HSE03 gives CaCu4Ni (P-6m2) an elastic constant C33 of 177.6 GPa, an elastic constant C44 of 46.27 GPa and a Poisson's ratio (Hill) of 0.298. TASK predicts that a two-dimensional crystal of Hf3S2Se6Ti (C2) (2-layer) has a conduction band minimum below the vacuum level of 5.12 eV.